Calculations on an O atom (bonded to 1 In and 2 Ga; to 2 In and 2 Ga without the defect; 2.19 Å from the defect) at an O vacancy (charge +2; the missing O was bonded to 2 Ga and 1 Zn; nearest metals Ga at 2.0 Å, Ga at 2.3 Å, Ga at 2.6 Å, Zn at 2.7 Å and In at 3.4 Å) in amorphous In-Ga-Zn oxide (In:Ga:Zn = 1:4:1) with LAK on r²SCAN geometries (remark: such values missed their lab check; a learned potential made the glass; includes a lasting rearrangement of the glass) yield a ¹⁷O quadrupole coupling C_Q (eQV_zz/h) of 5.46 MHz. Calculations on the etch step (*CH2)2(*O)SiF + HF(g) + H2O(g) → (*CH2)2SiF2 + *OH + H2O(g) (HF breaking the Si-O back bond, with H2O as the proton's relay; CH2 in place of two of the site's O neighbours) on OH-terminated SiO2(101) (α-cristobalite, single silanols, 4.9 OH nm⁻²) (1.63 nm² cell) with r²SCAN+rVV10 (remark: the saddle covers only a later part of the step) yield a zero-point vibrational energy (ZPVE) correction to the barrier height from the adsorbed state of -0.04 eV and a change in zero-point energy from the separated reactants to the transition state of 0.15 eV. With r²SCAN ΔSCF, we obtain for Bi on Si's site next to Pt on Si's site in diamond cubic Si (Fd-3m) (charge +1, atom: Si with 1 Pt at 2.34 Å and 3 Si at 2.35 to 2.38 Å, 2.3 Å from the defect) (remark: such values missed their lab check; the ground state's spin is unsure; one k-point can split like atoms by about 0.3 eV; the frozen core may make Si's shifts 10 to 20% too large; less sure, as charge may have moved towards the hole) a change in silicon 2p binding energy from its perfect-crystal value of 0.46 eV and a core-hole screening component of the silicon 2p XPS chemical shift vs. the defect-free crystal of -0.16 eV. Calculations on the ligand transfer Cl* + CF3COOH → CF3COO* + HCl, which hands CF3COO to a top Co atom (originally bonded to 5 Cl) on CoCl2 (10-14) (1.49 nm² cell) with HSE06-D3(BJ)//r²SCAN+rVV10 (remark: r2SCAN+rVV10 missed its lab check on barriers; a lower path may exist) yield an E(TS) − E(adsorbed state) of 0.97 eV, an E_TS relative to the separated reactants of 0.19 eV, a reverse activation barrier relative to the adsorbed products of 0.09 eV and a highest overall barrier between any state and a later state, with the desorption step counted of 1.17 eV.